- K₃VO₃S (space group P2₁/m, #11), Sm_K center, site multiplicity 2, Wyckoff letter e, coordinates 0.72 0.25 0.22: r²SCAN with HSE06 band edges (remark: further charges may be stable) full width at half maximum of the emission band at room temperature for hole capture at charge +1 0.44 eV
- Mg3IrO6 (space group R-3): r²SCAN E_f -2.07 eV atom⁻¹
- CsUO₂(SeO₃)Cl (space group P2₁/c, #14), (010) slab, terminated by a half-occupied layer of Cs over O, Cl, 2 O, USe, O, O, O, O, USe, 2 O, Cl, O, 2 Cs and O: r²SCAN occupied surface-state energy referenced to the valence band top 0.15 eV, isotropic part of the surface stress tensor (positive for tension) 0.6 N/m
- Zr2Co12P7 (space group P-6), (10-10) surface, ending in Co over P and Zr: r²SCAN vacuum work function 4.19 eV
- Sb₂F₇ (space group P2₁/m, #11), (101) slab, terminated by F over 3 F, from the bulk band edges: r²SCAN+rVV10 ionization energy 8.49 eV
- Sr2ZnS3 (space group Pnma), Li on Zn's site: r²SCAN with HSE06 band edges free-to-bound emission linewidth at room temperature (electron capture in charge state 0) 0.46 eV
- hexagonal gallium(III) nitride, Zr_Ga center, optimal growth conditions for forming the defect: r²SCAN with HSE06 band edges (remark: further charges may be stable) E_form at the VBM (q = +1) -0.87 eV, E_form at the VBM (q = 0) 2.30 eV
- defect chalcopyrite ZnGa2Te4 (space group I-4), Nd on Zn's site: r²SCAN+rVV10 with HSE06 band edges (remark: 4f levels left out) (1+/0) CTL above the VBM 1.41 eV, (1+/0) CTL below the CBM 0.39 eV, (0/1−) CTL above the VBM 1.79 eV, (0/1−) CTL below the CBM 0.01 eV
- Ca₂HfZrO₆ (space group P2₁/c, #14), F_O center, site multiplicity 4, Wyckoff letter e, coordinates 0.35 0.04 0.25: r²SCAN with HSE06 band edges (remark: further charges may be stable) full width at half maximum of the emission band at room temperature for hole capture at charge 0 0.71 eV
- U₂Mo₃Si₄ (space group P2₁/c, #14), (010) slab, terminated by UMo over Si: r²SCAN isotropic part of the surface stress tensor (positive for tension) 2.1 N/m
- HgIn₄As₄Se (space group R3m, #160), (0001) slab, terminated by As over In, As, In, As, In and As: r²SCAN+rVV10 vacuum work function 5.64 eV
- Sc2Rh2Ga3 (space group C2/m), (31-1) surface, ending in Rh over Sc: r²SCAN outward displacement of the outermost Rh atoms relative to the slab centre -0.28 Å
- kotoite (trimagnesium diborate), Si_B center: HSE06 (1+/1−) CTL above the VBM 5.31 eV, (1+/1−) CTL below the CBM 1.95 eV
- K2NiF4-type Rb₂MgF₄ (space group I4/mmm, #139), (116) slab, terminated by RbF over a half-occupied layer of F and Mg, from the bulk band edges: r²SCAN electron affinity -0.26 eV
- BiZn2VO6 (space group P-1), Mo on V's site: r²SCAN with HSE06 band edges zero-phonon line for hole capture in charge state 0 3.12 eV, structural relaxation energy after a defect of charge 0 captures a hole 0.84 eV, ⟨ħω⟩ (h⁺ capture, initial q = 0) 78 meV, lower bound to the Huang-Rhys S factor for hole capture at a centre in charge state 0 10.7, classical activation energy for non-radiative capture of a hole by the defect with charge 0 1.55 eV, photoluminescence peak energy for radiative recombination of a valence-band hole with the defect in charge state 0 2.28 eV
- orthorhombic bismuth fluoride, (001) slab, terminated by F (out of 3 F) over 2 F (out of 3 F) and Bi: r²SCAN offset of the empty surface band minimum below the bulk CBM 0.27 eV, isotropic part of the surface stress tensor (positive for tension) -0.1 N/m